Calculated properties

| Crystal | Symmetry | Theory | Remark | Mixing energy relative to BaFCl and SrFCl in the P4/nmm structure [meV atom⁻¹] |
|---|---|---|---|---|
| BaCl2F2Sr | Imma | r2SCAN+rVV10 | doubtful: it includes the strain energy of another functional's geometry | 14.40 |